First-principles data

Calculations on Y12Pd6Sn in Im-3 with DFT-r2SCAN yield an energy of formation of -0.69 eV per atom.
With DFT-r2SCAN, we obtain for La2RhAu in Amm2 an energy of formation of -0.84 eV per atom.
Calculations on CaMg2Au4 in I4/mmm with DFT-r2SCAN yield a width of hyperbolic range of 0.00 eV and a mean interband ε2 from 800 to 2500 nm of 29.
With DFT-r2SCAN, we obtain for MnAu6Al in I4/mmm a quadrupole coupling size (Al) of 1.57 MHz and a highest NQR line (Al) of 0.470 MHz.
With DFT-r2SCAN, we obtain for Mg2Pd2In in R-3m a nearest neighbours (Mg–Pd) of 2.71 Å and a nearest neighbours (Pd–In) of 2.81 Å.
Calculations on LiBa2ReN4 in P21/m with r2SCAN shifted to the HSE06 gap yield a refractive index at 589 nm (along b) of 2.42, a refractive index at 589 nm (nearly perpendicular to the bc plane) of 2.46 and a refractive index at 589 nm (at 8° from c) of 2.48.
Calculations on C3H6N2O4 in P21/c with r2SCAN+rVV10 yield a distance to the next valence band of 0.00 eV.
With r2SCAN+rVV10, we obtain for LiBaScCl6 in P-31c a hole mass (in the ab plane) of 10 m_e and a hole mass (along c) of 7.5 m_e.
With r2SCAN shifted to the HSE06 gap, we obtain for Cu4I2BrCl in I-42m a refractive index at 589 nm (across c) of 2.32 and a refractive index at 589 nm (along c) of 2.31.
Calculations on C12H14CoN4O6 in P-1 with r2SCAN+rVV10 yield a field gradient Vzz (Co) of -19.6 ×10²¹ V/m², a field gradient's asymmetry (Co) of 0.26, a quadrupole coupling size (Co) of 199 MHz and a highest NQR line (Co) of 42.4 MHz.
With DFT-HSE06, we obtain for MoN2F5 in Immm a sizes of the largest moments within atomic spheres (Mo) of 0.49 μB.
With r2SCAN+rVV10, we obtain for La2YSb3 in Immm a resistivity times mean free path along worst axis of 139 ×10⁻¹⁶ Ω m².
Calculations on Ba2CaWN4 in Fddd with DFT-r2SCAN yield a mean Bader charge (Ba) of 1.43 e, a mean Bader charge (Ca) of 1.47 e, a mean Bader charge (W) of 2.26 e and a mean Bader charge (N) of -1.65 e.
With r2SCAN + spin-orbit coupling, we obtain for β-lithium sodium sulfate a valence spin splitting of 0.00 meV and a conduction spin splitting of 0.00 meV.
With r2SCAN + spin-orbit coupling, we obtain for Sr2YAsO6 in Fm-3m a valence split off energy of 0.018 eV, a valence spin splitting of 0.00 meV, a valence spin splitting coefficient α of 0.00 eV Å, a conduction spin splitting of 0.00 meV and a conduction spin splitting coefficient α of 0.00 eV Å.
With r2SCAN+rVV10, we obtain for C6H10N4O8S2Zn in P-1 an elastic constant (C11) of 53.0 GPa, an elastic constant (C12) of 10.3 GPa, an elastic constant (C13) of 27.3 GPa, an elastic constant (C22) of 62.5 GPa, an elastic constant (C23) of 20.9 GPa and an elastic constant (C33) of 75.6 GPa.
Calculations on KMo2SbO8 in P-1 with DFT-r2SCAN yield a volume of 15.5 Å³ per atom.
Calculations on Ag4O2N2S in Pna21 with DFT-r2SCAN yield a field gradient Vzz (S) of 2.64 ×10²¹ V/m², a field gradient's asymmetry (S) of 0.76, a quadrupole coupling size (S) of 4.44 MHz and a highest NQR line (S) of 2.42 MHz.
With DFT-HSE06, we obtain for Tl3HoEr2Te6 in C2/m (remark: 4f levels left out) a calculated least direct gap of 1.53 eV, a calculated band gap with spin-orbit coupling of 0.83 eV and a calculated least direct gap with spin-orbit coupling of 1.27 eV.
Calculations on NiMn2Te6 in P-31m with r2SCAN+rVV10 yield a states at Fermi level with spin-orbit coupling of 0.37 per eV per atom.
Calculations on Mg5Pd2Ag in Pbam with DFT-r2SCAN yield an energy of formation of -0.41 eV per atom.
Calculations on C6H8Cl2O4Pb2 in P21/c with r2SCAN+rVV10 yield a mean electron mass of 1.20 electron masses.
Calculations on KGeTe3 in P-1 with r2SCAN+rVV10 yield a nearest neighbours (Ge–Te) of 2.54 Å and a nearest neighbours (K–Te) of 3.50 Å.
Calculations on AcSbS in P4/nmm with r2SCAN+rVV10 yield a volume of 28.4 Å³ per atom.